We ran PBEsol on HSE06 geometries on a Vac_{O}-Nb_{Zr} pair in baddeleyite (ZrO₂) (charge +2, spin 1/2, on the O site with 3 Zr at a mean 2.09 Å, about C1 symmetry, nucleus: O with 1 Nb at 2.00 Å and 3 Zr at 2.19 to 2.32 Å, 2.0 Å from the atom with the most spin) and found that its isotropic ¹⁷O hyperfine constant A_iso is -4.78 MHz, its ¹⁷O dipolar hyperfine coupling T (A∥ = a_iso + 2T) is -4.34 MHz, its ¹⁷O quadrupolar coupling constant C_Q is 1.38 MHz and its Voronoi spin population of the atom is 0.028 electrons.
We ran DD-PBE0 on HSE06 geometries on Hf on Si's site next to interstitial Li in α-quartz SiO2 in P3221 (charge 0, spin 1/2, about C2 symmetry, nucleus: O with 2 Si at 1.61 Å, 3.43 Å from the atom with the most spin, mean of 2 alike) (remark: this charge is never the stable one) and found that its isotropic ¹⁷O hyperfine constant A_iso is -19.3 MHz, its ¹⁷O dipolar hyperfine coupling T (A∥ = a_iso + 2T) is -1.17 MHz, its ¹⁷O quadrupolar coupling constant C_Q is -5.65 MHz and its Voronoi spin population of the atom is 0.032 electrons.
We ran hybrid DFT (HSE06) on the point defect Co_{Ti} in anatase (TiO₂) (charge +2, spin 3/2, about C1 symmetry, nucleus: O with 1 Co at 1.83 Å and 2 Ti at 2.16 to 2.32 Å, 1.83 Å from the atom with the most spin) (remark: a lower, rearranged state exists) and found that its isotropic ¹⁷O hyperfine constant A_iso is -20.7 MHz, its ¹⁷O dipolar hyperfine coupling T (A∥ = a_iso + 2T) is -43.0 MHz, its ¹⁷O quadrupolar coupling constant C_Q is -12.5 MHz, its nuclear quadrupole coupling asymmetry η is 0.80, its Voronoi spin population of the atom is 0.861 electrons and its l = 0 projected spin population in the atom's PAW sphere is 0.014 electrons.
When a N_{O}-Mg_{Al} pair in corundum (Al₂O₃) (charge -1, spin 1/2, about C1 symmetry, nucleus: O with 4 Al at 1.85 to 1.97 Å, 2.66 Å from the atom with the most spin) is calculated with PBEsol on HSE06 geometries, the isotropic ¹⁷O hyperfine constant A_iso is -9.43 MHz, the ¹⁷O dipolar hyperfine coupling T (A∥ = a_iso + 2T) is -5.68 MHz, the ¹⁷O quadrupolar coupling constant C_Q is 2.15 MHz and the Voronoi spin population of the atom is 0.034 electrons.
We ran DD-PBE0 on HSE06 geometries on a Hf_{Y}-Hf_{Y} pair in cubic Y₂O₃ in No. 206 (charge -1, spin 1/2, on the Y site with 6 O at a mean 2.28 Å and the Y site with 6 O at a mean 2.28 Å, about C1 symmetry, nucleus: O with 4 Y at 2.23 to 2.34 Å, 2.27 Å from the atom with the most spin) and found that its isotropic ¹⁷O hyperfine constant A_iso is -15.3 MHz, its ¹⁷O dipolar hyperfine coupling T (A∥ = a_iso + 2T) is -2.93 MHz, its ¹⁷O quadrupolar coupling constant C_Q is -0.70 MHz and its Voronoi spin population of the atom is 0.056 electrons.
When a N_{O}-N_{O} pair in ordered Hf₀.₅Zr₀.₅O₂ in No. 7 (polar orthorhombic phase, Hf and Zr in alternate (001) planes, charge +1, spin 1/2, on the O site with 1 Hf and 2 Zr at a mean 2.11 Å and the O site with 1 Hf and 2 Zr at a mean 2.11 Å, about C1 symmetry, nucleus: O with 2 Zr at 2.11 to 2.34 Å and 2 Hf at 2.14 to 2.16 Å, 2.53 Å from the atom with the most spin) is calculated with DD-PBE0 on HSE06 geometries, the isotropic ¹⁷O hyperfine constant A_iso is -4.98 MHz, the ¹⁷O dipolar hyperfine coupling T (A∥ = a_iso + 2T) is -1.64 MHz, the ¹⁷O quadrupolar coupling constant C_Q is -1.33 MHz and the Voronoi spin population of the atom is 0.008 electrons.
We ran PBEsol on HSE06 geometries on a Ta_{Hf}-La_{Hf} pair in o-HfO₂ in No. 29 (charge -1, spin 1/2, about C1 symmetry, nucleus: O with 2 Hf at 2.06 to 2.16 Å, 1 Ta at 2.17 Å and 1 La at 2.89 Å, 2.17 Å from the atom with the most spin) (remark: the electron may be partly the host's own) and found that its isotropic ¹⁷O hyperfine constant A_iso is 2.23 MHz, its ¹⁷O dipolar hyperfine coupling T (A∥ = a_iso + 2T) is -3.62 MHz, its ¹⁷O quadrupolar coupling constant C_Q is 1.23 MHz and its Voronoi spin population of the atom is 0.048 electrons.
We ran DD-PBE0 on HSE06 geometries on the point defect Ir_{In} in c-In₂O₃ (charge +1, spin 1/2, on the In site with 6 O at a mean 2.18 Å, about Ci symmetry, nucleus: O with 4 In at 2.11 to 2.24 Å, 4.07 Å from the atom with the most spin, mean of 2 alike) and found that its isotropic ¹⁷O hyperfine constant A_iso is -4.56 MHz, its ¹⁷O dipolar hyperfine coupling T (A∥ = a_iso + 2T) is -1.89 MHz, its ¹⁷O quadrupolar coupling constant C_Q is -1.61 MHz and its Voronoi spin population of the atom is 0.010 electrons.
We ran PBEsol on HSE06 geometries on a Hᵢ-Be_{Ga} pair in β-Ga₂O₃ in No. 12 (charge +1, spin 1/2, on the Ga site with 4 O at a mean 1.84 Å, about C1 symmetry, nucleus: O with 3 Ga at 1.87 to 1.99 Å, 2.41 Å from the atom with the most spin) and found that its isotropic ¹⁷O hyperfine constant A_iso is -32.5 MHz, its ¹⁷O dipolar hyperfine coupling T (A∥ = a_iso + 2T) is -41.4 MHz, its ¹⁷O quadrupolar coupling constant C_Q is 0.92 MHz and its Voronoi spin population of the atom is 0.260 electrons.
When Tc at the Zn position in wurtzite zinc(II) oxide in P63mc (charge +2, spin 1/2, about Cs symmetry, nucleus: O with 1 Tc at 1.90 Å and 3 Zn at 2.05 to 2.10 Å, 1.9 Å from the atom with the most spin, mean of 2 alike) is calculated with r²SCAN on HSE06 geometries (remark: the ground state is unsure; in a test radical the isotropic part was over 25% off the all-electron value), the isotropic ¹⁷O hyperfine constant A_iso is -1.53 MHz and the ¹⁷O dipolar hyperfine coupling T (A∥ = a_iso + 2T) is -4.35 MHz.
We ran r²SCAN on HSE06 geometries on Tc on Mg's site in MgO in Fm-3m (charge +2, spin 3/2, about Oh symmetry, nucleus: O with 1 Tc at 2.02 Å and 5 Mg at 2.15 to 2.24 Å, 2.02 Å from the atom with the most spin, mean of 6 alike) (remark: in a test radical the isotropic part was over 25% off the all-electron value) and found that its isotropic ¹⁷O hyperfine constant A_iso is -4.59 MHz and its ¹⁷O dipolar hyperfine coupling T (A∥ = a_iso + 2T) is 2.92 MHz.
We ran PBEsol on HSE06 geometries on Ir on Sn's site in rutile SnO2 in P42/mnm (charge +2, spin 1/2, about D2h symmetry, nucleus: O with 3 Sn at 2.05 to 2.08 Å, 3.8 Å from the atom with the most spin, mean of 4 alike) and found that its isotropic ¹⁷O hyperfine constant A_iso is -3.61 MHz, its ¹⁷O dipolar hyperfine coupling T (A∥ = a_iso + 2T) is -1.51 MHz, its ¹⁷O quadrupolar coupling constant C_Q is 6.56 MHz and its Voronoi spin population of the atom is 0.009 electrons.
When a Ti_{Hf}-N_{O} pair in zircon-type HfSiO₄ (charge 0, spin 1/2, about Cs symmetry, nucleus: O with 1 Si at 1.64 Å, 1 Ti at 2.02 Å and 1 Hf at 2.30 Å, 2.91 Å from the atom with the most spin, mean of 2 alike) is calculated with r²SCAN on HSE06 geometries (remark: in a test radical the isotropic part was over 25% off the all-electron value), the isotropic ¹⁷O hyperfine constant A_iso is -4.68 MHz and the ¹⁷O dipolar hyperfine coupling T (A∥ = a_iso + 2T) is -2.97 MHz.